DFT results

| formula | space group | method | density [g/cm³] | average nearest-neighbor distance ⟨d_NN⟩ [Å] | lattice parameter a [Å] | average distance from the Sc site to its 8 nearest neighbors [Å] |
|---|---|---|---|---|---|---|
| HfScIr2 | Fm-3m | r2SCAN | 14.79 | 2.809 | 6.488 | 2.809 |